Calculated properties

| formula | symmetry | case | theory | remark | result |
|---|---|---|---|---|---|
| alpha-aluminum(III) oxide | - | La$_\text{Al}$–C$_\text{Al}$ center, charge +2, spin 1/2, about C1 symmetry, nucleus: O with 4 Al at 1.85 to 1.98 Å, 4.83 Å from the atom with the most spin | PBEsol on HSE06 geometries | - | a$_{iso}$(¹⁷O) -2.45 MHz; electron–nuclear dipolar coupling constant T for ¹⁷O (A∥ = A$_{iso}$ + 2T) -4.05 MHz; ¹⁷O quadrupolar coupling constant C$_{Q}$ 1.95 MHz; site spin magnetisation (Voronoi-cell integration) 0.024 electrons |
| monoclinic zirconium(IV) oxide | - | V$_\text{O}$–Ca$_\text{Zr}$ center, charge -1, spin 1/2, on the O site with 3 Zr at a mean 2.09 Å, about C1 symmetry, nucleus: O with 4 Zr at 2.16 to 2.27 Å, 2.21 Å from the atom with the most spin | HSE | - | a$_{iso}$(¹⁷O) -5.80 MHz; electron–nuclear dipolar coupling constant T for ¹⁷O (A∥ = A$_{iso}$ + 2T) -1.35 MHz; ¹⁷O quadrupolar coupling constant C$_{Q}$ -0.57 MHz; EFG asymmetry parameter η 0.84; site spin magnetisation (Voronoi-cell integration) 0.009 electrons; local s-channel spin population (PAW-sphere projection) 0.001 electrons |
| monoclinic HfO2 | P21/c | Ba on Hf's site next to C on O's site, charge +1, spin 1/2, on the O site with 3 Hf at a mean 2.08 Å, about C1 symmetry, nucleus: O with 4 Hf at 2.09 to 2.25 Å, 2.62 Å from the atom with the most spin | PBEsol on HSE06 geometries | this charge is never the stable one | a$_{iso}$(¹⁷O) -10.7 MHz; electron–nuclear dipolar coupling constant T for ¹⁷O (A∥ = A$_{iso}$ + 2T) -3.17 MHz; ¹⁷O quadrupolar coupling constant C$_{Q}$ -1.05 MHz; site spin magnetisation (Voronoi-cell integration) 0.024 electrons |